Computed values

1. NaCl-type AlN with silicon substituting for 4.17% of the cations and carbon for 4.17% of the anions, fully relaxed Al<sub>46</sub>Si<sub>2</sub>C<sub>2</sub>N<sub>46</sub> supercell, one special quasi-random structure: r2SCAN+rVV10 average AIM (Bader) charge of Al 2.54 e, average AIM (Bader) charge of Si 3.11 e, average AIM (Bader) charge of C -3.18 e, average AIM (Bader) charge of N -2.54 e
2. AlI<sub>3</sub>* → AlI<sub>2</sub>* + I* step on Al<sub>3</sub>Ti(110) with Al termination and 6.4 I per nm² preadsorbed, slab area 1.4 × 10⁻¹⁴ cm² per cell: rev-vdW-DF2 (remark: this method missed its lab check on clean surfaces' barriers; the layer has a lower arrangement that the search missed; the surface itself rearranges; the layer rearranges into a higher form than its reference, and a lower one may exist; only an estimate, as no saddle converged) E<sub>a</sub>,app (from the gas-phase reactant) 1.31 eV, E<sub>TS</sub>(covered) − E<sub>TS</sub>(clean), both relative to the gas phase 3.73 eV
3. hexagonal GaN, nearest-neighbor Si<sub>Ga</sub>–Zn<sub>Ga</sub> pair, charge 0, C1 symmetry, local vibrational mode: the 3rd highest of 8, mainly a stretch of N-Si: r2SCAN (remark: may lie within the host's longitudinal optical band) harmonic vibrational frequency 769 cm⁻¹, harmonic vibrational frequency with silicon-30 substituted for the defect's silicon-28 atom 767 cm⁻¹, ν̃_harm (¹⁴N → ¹⁵N at an N 1.78 Å from the defect Si) 755 cm⁻¹
4. gas-phase dissociative ionization e⁻ + TiCpF2 → TiCpF⁺ + F + 2 e⁻: CCSD(T)//ωB97X-D3(BJ) (remark: not checked against measurements) thermochemical threshold E<sub>th</sub>(0 K) 12.72 eV
5. fluorinated monoclinic HfO2(001), with 7.6 bridging F per nm², O atom (bonded to C) of intact adsorbed CO2, coverage 0.95 per nm²: r2SCAN ΔSCF on r2SCAN+rVV10 geometries (remark: its lab check passed, but had no case like this; one of several forms of this termination; the surface is metastable, as it has a lower form; less sure, as electrons probably drifted into a level that the hole pulls down) binding energy E<sub>b</sub> of the oxygen 1s level with respect to the vacuum level of the surface without adsorbates (calibrated to one measured line) 541.04 eV, binding energy offset of the oxygen 1s photoemission peak from the substrate's own peak 4.60 eV, final-state relaxation term in BE(O 1s) − BE(substrate O 1s) 2.16 eV
6. a shorted capacitor of polar (Pca21) Hf0.5Zr0.5O2 (001) between Mo(110) electrodes, 8 cation planes thick, ordered alloy, bcc Mo strained to fit the film, abrupt single-domain model, polarization counted from cubic fluorite, with Sr in place of all the outermost cations and 1 O removed for each outermost cation at its top interface, polarized toward the top interface, planes counted from the interface that the polarization points away from: r2SCAN+rVV10 (remark: not checked against measurements; the film became distorted at an interface) layer-resolved density of states at E<sub>F</sub> for cation layer 1 0.081 per eV per cation, layer-resolved density of states at E<sub>F</sub> for cation layer 2 0.0041 per eV per cation, layer-resolved density of states at E<sub>F</sub> for cation layer 3 0.00021 per eV per cation, layer-resolved density of states at E<sub>F</sub> for cation layer 4 1.8e-05 per eV per cation, layer-resolved density of states at E<sub>F</sub> for cation layer 5 3.3e-05 per eV per cation, layer-resolved density of states at E<sub>F</sub> for cation layer 6 0.00028 per eV per cation
7. hexafluorobutadiene adsorbed on Si0.5Ge0.5(100), with OH on each dimer's Si and H on its Ge, on alternate sides of the row, molecularly adsorbed at 0.82 per nm²: ωB97M-V//r2SCAN+rVV10 (remark: not checked against measurements; one random arrangement of the alloy; at best metastable, as a reacted form is lower in r2SCAN+rVV10) binding energy to the surface (negative if bound) -0.50 eV
8. aqueous-phase scission of the silicon–nitrogen bond in Si(OH)<sub>3</sub>-N(CH<sub>3</sub>)SiH<sub>3</sub> (a molecular model for SiCN) by H<sub>3</sub>PO<sub>4</sub>, 3 added explicit waters, c(etchant) = 1 mol/L, along the associative path: r2SCAN-D4/SMD//B3LYP-D4 (remark: this method missed its lab check; ωB97M-V's Si-N barriers are far below those from measured etch rates) Gibbs free energy of activation ΔG‡ at 25 °C for the greatest climb from the reactants or any previously reached minimum 26.7 kJ mol⁻¹, log10 of the pseudo-first-order Eyring rate constant per bond in s⁻¹ at 25 °C and 1 mol/L etchant 8.1